B2CSe in I-42d; PBEsol (remark: doubtful); mean electronic relative permittivity: 8.850; mean lattice thermal conductivity at 300 K: 73.64 W/(m K); lattice thermal conductivity across the c axis at 300 K: 70.17 W/(m K); lattice thermal conductivity along the c axis at 300 K: 80.58 W/(m K); mean lattice thermal conductivity at 300 K with a single isotope of each element: 85.64 W/(m K); long-wavelength refractive index (mean over directions): 2.975